Computed values

We ran HSE06 hybrid DFT on a P substitutional on S in Cu2ZnAsS4 (space group No. 121) (1 out of 16) (remark: doubtful: the cells may differ in a second way, such as a distortion that only some of them made, so their differences needn't come from the stated change) and found that its electronic DOS in a window of about ±0.4 eV centered on the Fermi energy is 0.115 states/eV per atom.

When Ge4P7N (space group No. 146) is calculated with WC, the electronic DOS in a window of about ±0.4 eV centered on the Fermi energy is 0.274 states/eV per atom.

Experiment gives bulk LaZnPO (P4/nmm) a band gap of 1.5 eV (approximate). When the (101) surface plane of LaZnPO (space group No. 129) (7.3 Å thick film) is calculated with HSE06 hybrid DFT, the computed E_gap is 1.99 eV.

We ran PBEsol+D3 on Ag2CdSiS2Se2 (space group No. 42) and found that its electron effective mass m* is 0.12 m₀.

We ran GGA-PBEsol on the (100) surface of SrAu2Sn2 (space group P4/nmm) (9.3 Å film) and found that its computed E_gap is 0.00 eV.

When Pb substituting for In (site 3 of 4) in LaY2In9 (space group P4/mmm) (1 in 18) is calculated with DFT-LDA, the electronic DOS in a window of about ±0.4 eV centered on the Fermi energy is 0.459 states/eV per atom.

We ran PET-OMat-S (machine-learned potential) on a neutral Sb vacancy (site 1 of 8) in ordered In0.125Ga0.625Al0.25Sb (space group No. 1) (32-atom supercell, referenced to the pure elements) and found that its formation energy is 2.55 eV.

We ran HSE06 hybrid DFT on a Sb substitutional on Ge in SrLaAuGe (space group No. 216) (1 out of 8) and found that its electronic DOS in a window of about ±0.4 eV centered on the Fermi energy is 0.378 states/eV per atom.

When a Ta substitutional on Ti in TiWPt2Si4 (space group No. 123) (1 out of 4) is calculated with vdW-DF3-opt1, the electronic DOS in a window of about ±0.4 eV centered on the Fermi energy is 0.495 states/eV per atom.

We ran r²SCAN+rVV10 on an Au substitutional on Ti in D022 TiAl3 (1 out of 9) and found that its ΔE_sub is 1.77 eV.

We ran r²SCAN+rVV10 on a neutral N vacancy in MgZr2N (space group No. 160) (supercell of 28 atoms) and found that its electronic DOS in a window of about ±0.4 eV centered on the Fermi energy is 0.633 states/eV per atom.

We ran rev-vdW-DF2 on Te2PtS6 (space group C2/m) and found that its computed E_gap is 0.44 eV.

We ran GGA-PBEsol on a neutral interstitial H atom in Ba2TiNbO6 (space group No. 225) (30-atom supercell, referenced to the pure elements) and found that its formation energy is 1.66 eV.

We ran r2SCAN meta-GGA on the (010) surface plane of SnZrS3 (space group No. 62) (5.5 Å thick film) and found that its γ_surf is 0.59 J m-2.

We ran SOGGA on a (100)-cut slab of CeCoGe3 (thickness t ≈ 11 Å) and found that its E_vac − EF is 4.01 eV.

We ran DFT-LDA on a two-dimensional (2D) nanosheet of BaRh2F12 (space group No. 2) (2 layers thick) and found that its energy of cleavage is 0.46 J m-2.